Task: estimate the DFT-PBEsol result for AlFeO2Sc6 in Fm-3m, cubic (remark: doubtful: the cell and its end members may not have kept one structure).
Answer: E_mix (ref. Sc3AlO and Sc3FeO, both Pm-3m) 4.897 meV/atom